First-principles data

| Compound | System | Theory | Remark | Result |
|---|---|---|---|---|
| amorphous In-Ga-Zn oxide (In:Ga:Zn = 1:3:2) | O atom (neighbours Ga at 1.81 Å (which has 4 O), Zn at 1.99 Å (5 O), Zn at 2.03 Å (4 O)), defect-free, quenched sample 1, rearranged to a lower form, 1 eV broadening, energy scale calibrated to ZnO's measured peak | r2SCAN with half a core hole | such values missed their lab check; a learned potential made the glass | onset energy of the oxygen K-edge NEXAFS spectrum at the 0.25 Mb level 531.48 eV; centre of gravity of the oxygen K-edge X-ray absorption spectrum over 528–548 eV 538.92 eV; E_peak (O K-edge XAS, peak 1 of 2) 534.8 eV; O K-edge NEXAFS peak energy (2nd peak out of 2) 540.7 eV |
| amorphous InGaZnO_x (In/Ga/Zn molar ratio 5/1/3) | O atom (of a hydroxyl; neighbours Zn at 2.25 Å (which has 5 O), In at 2.33 Å (6 O), In at 2.48 Å (5 O); H at 0.969 Å; 0.97 Å from the defect) at interstitial H (charge +1; as a hydroxyl; nearest metals Zn at 2.6 Å, In at 2.8 Å, Zn at 2.8 Å, In at 2.9 Å and Ga at 3.0 Å), broadened by 1 eV, energy scale aligned to the experimental peak of ZnO | r2SCAN with a full core hole | such values missed their lab check; a learned potential made the glass; includes a lasting rearrangement of the glass | onset energy of the oxygen K-edge NEXAFS spectrum at the 0.25 Mb level 532.78 eV; centre of gravity of the oxygen K-edge X-ray absorption spectrum over 528–548 eV 538.97 eV; E_peak (O K-edge XAS, peak 1 of 3) 534.7 eV; O K-edge NEXAFS peak energy (2nd peak out of 3) 538.1 eV; E_peak (O K-edge absorption, peak 3 of 3) 544.1 eV |
| amorphous InGaZnO4 | O atom (neighbours Zn at 2.02 Å (which has 4 O), In at 2.13 Å (5 O), In at 2.14 Å (6 O), In at 2.27 Å (6 O)), defect-free, quenched sample 2, 1 eV broadening, energy scale calibrated to ZnO's measured peak | r2SCAN with half a core hole | such values missed their lab check; a learned potential made the glass | onset energy of the oxygen K-edge NEXAFS spectrum at the 0.25 Mb level 531.67 eV; centre of gravity of the oxygen K-edge X-ray absorption spectrum over 528–548 eV 538.45 eV; E_peak (O K-edge XAS, peak 1 of 5) 533.4 eV; O K-edge NEXAFS peak energy (2nd peak out of 5) 535.2 eV; E_peak (O K-edge absorption, peak 3 of 5) 537.3 eV; energy of the 4th of 5 peaks in the oxygen K-edge X-ray absorption spectrum 542.1 eV |
| amorphous Ga₂O₃ | O atom (neighbours Ga at 1.82 Å (which has 4 O), Ga at 1.88 Å (5 O), Ga at 1.97 Å (6 O)), defect-free, melt-quenched sample 2, broadened by 1 eV, energy scale aligned to the experimental peak of ZnO | r2SCAN with a full core hole | such values missed their lab check; a learned potential made the glass | onset energy of the oxygen K-edge NEXAFS spectrum at the 0.25 Mb level 532.80 eV; centre of gravity of the oxygen K-edge X-ray absorption spectrum over 528–548 eV 538.83 eV; E_peak (O K-edge XAS, peak 1 of 2) 534.8 eV; O K-edge NEXAFS peak energy (2nd peak out of 2) 539.1 eV |
| amorphous In-Ga-Zn oxide (In:Ga:Zn = 3:1:2) | O atom (of a hydroxyl; neighbours In at 2.13 Å (which has 5 O), In at 2.16 Å (6 O); H at 0.973 Å; 0.97 Å from the defect) at interstitial H (charge +1; as a hydroxyl; nearest metals In at 2.6 Å, In at 2.7 Å, Ga at 2.9 Å, In at 3.0 Å and Ga at 3.1 Å), 1 eV broadening, energy scale calibrated to ZnO's measured peak | r2SCAN with a full core hole | such values missed their lab check; a learned potential made the glass | onset energy of the oxygen K-edge NEXAFS spectrum at the 0.25 Mb level 533.61 eV; centre of gravity of the oxygen K-edge X-ray absorption spectrum over 528–548 eV 539.06 eV; E_peak (O K-edge XAS, peak 1 of 2) 536.8 eV; O K-edge NEXAFS peak energy (2nd peak out of 2) 546.6 eV |
| amorphous InGaZnO_x (In/Ga/Zn molar ratio 1/2/1) | O atom (neighbours Ga at 1.93 Å (which has 4 O), Ga at 2.02 Å (4 O), Zn at 2.07 Å (5 O), In at 2.30 Å (5 O); 2.9 Å from the defect) at an O vacancy (charge +2; the missing O was bonded to 2 Ga and 1 Zn; nearest metals Zn at 2.2 Å, Ga at 2.3 Å, Ga at 2.6 Å, Zn at 3.3 Å and Zn at 3.5 Å), broadened by 1 eV, energy scale aligned to the experimental peak of ZnO | r2SCAN with half a core hole | such values missed their lab check; a learned potential made the glass | onset energy of the oxygen K-edge NEXAFS spectrum at the 0.25 Mb level 531.73 eV; centre of gravity of the oxygen K-edge X-ray absorption spectrum over 528–548 eV 538.82 eV; E_peak (O K-edge XAS, peak 1 of 3) 534.5 eV; O K-edge NEXAFS peak energy (2nd peak out of 3) 536.3 eV; E_peak (O K-edge absorption, peak 3 of 3) 540.9 eV |
| amorphous In-Ga oxide (In:Ga = 1:1) | O atom (neighbours In at 2.09 Å (which has 6 O), In at 2.11 Å (6 O), In at 2.24 Å (5 O), In at 2.26 Å (6 O); 3.19 Å from the defect) at an O vacancy (charge +2; the missing O was bonded to 1 In and 2 Ga; nearest metals Ga at 1.9 Å, In at 2.5 Å, Ga at 2.7 Å, In at 3.4 Å and Ga at 3.5 Å), 1 eV broadening, energy scale calibrated to ZnO's measured peak | r2SCAN with a full core hole | such values missed their lab check; a learned potential made the glass; includes a lasting rearrangement of the glass | onset energy of the oxygen K-edge NEXAFS spectrum at the 0.25 Mb level 531.73 eV; centre of gravity of the oxygen K-edge X-ray absorption spectrum over 528–548 eV 538.28 eV; E_peak (O K-edge XAS, peak 1 of 2) 532.9 eV; O K-edge NEXAFS peak energy (2nd peak out of 2) 539.4 eV |
| amorphous In₂O₃ | O atom (neighbours In at 2.09 Å (which has 5 O), In at 2.12 Å (5 O), In at 2.23 Å (7 O)), defect-free, melt-quenched sample 1, broadened by 1 eV, energy scale aligned to the experimental peak of ZnO | r2SCAN with half a core hole | such values missed their lab check; a learned potential made the glass | onset energy of the oxygen K-edge NEXAFS spectrum at the 0.25 Mb level 530.79 eV; centre of gravity of the oxygen K-edge X-ray absorption spectrum over 528–548 eV 538.50 eV; E_peak (O K-edge XAS, peak 1 of 3) 532.8 eV; O K-edge NEXAFS peak energy (2nd peak out of 3) 539.4 eV; E_peak (O K-edge absorption, peak 3 of 3) 546.2 eV |